Within r2SCAN+U, LiNbO3-type LiTaO3 is found to have a net spin moment of 0.00 μ_B/atom.